Computed values

## PtFeV6 (Pm-3, #200)
r²SCAN results
DOS at EF: 0.65 per eV per atom